We ran HSE06 hybrid DFT on Fe substituting for Si in zincblende Si0.5Ge0.5 (an ordered alloy, charge 0, spin 2, about C3v symmetry, nucleus: Fe with 4 Ge at 2.42 to 2.47 Å, part of the defect and with the most spin) (remark: transition-metal guests' couplings missed their lab check; the orbital term is left out, and may be large) and found that its ⁵⁷Fe hyperfine principal value of smallest magnitude is -5.73 MHz, its ⁵⁷Fe principal HFCC (middle of the three by magnitude) is -5.73 MHz, its largest-magnitude principal value of the ⁵⁷Fe hyperfine tensor is -8.56 MHz and its core spin-polarisation part of the isotropic HFCC a_iso of ⁵⁷Fe is -28.5 MHz.
When Si substituting for Ga neighboring Fe substituting for Ga in β-gallium sesquioxide (C2/m) (charge +1, spin 5/2, on the Ga site with 4 O at a mean 1.84 Å and the Ga site with 6 O at a mean 2.00 Å, about Cs symmetry, nucleus: Fe with 6 O at 1.95 to 2.12 Å, part of the defect and with the most spin) is calculated with HSE06 hybrid DFT (remark: transition-metal guests' couplings missed their lab check; the orbital term is left out, and may be large), the ⁵⁷Fe hyperfine principal value of smallest magnitude is -20.7 MHz, the ⁵⁷Fe principal HFCC (middle of the three by magnitude) is -20.8 MHz, the largest-magnitude principal value of the ⁵⁷Fe hyperfine tensor is -20.9 MHz and the core spin-polarisation part of the isotropic HFCC a_iso of ⁵⁷Fe is -30.1 MHz.